With r2SCAN+rVV10, we obtain for an isolated slab with 6 metal-atom layers built from bulk ferroelectric Pca21 Hf0.5Zr0.5O2 in the (010) orientation (polar axis c, Hf and Zr in alternate planes, 2×1 cell, bare, doped with 2 Gd for Hf and 1 O vacancy per 53 Å² cell, dopants in the second cation layer) (remark: not checked against measurements; includes a move of the O vacancy to the surface) an energy of solution of bixbyite Gd2O3 with formation of monoclinic HfO2 of -0.097 eV per Gd and a vacuum-level offset of the doped film minus that of the undoped film (dopant-side face relative to the opposite face) of -0.80 eV.
Calculations on a free-standing (-111) film of 6 cation layers cut from monoclinic (P21/c) ZrO2 (with 2 H2O taken up on each face, doped with 2 Gd for Zr and 1 O vacancy per 44 Å² cell, dopants in the outermost cation layer) with one-shot HSE06 on r2SCAN+rVV10 orbitals and geometries (remark: not checked against measurements) yield an energy of solution of bixbyite Gd2O3 with formation of monoclinic ZrO2 of -0.221 eV per Gd.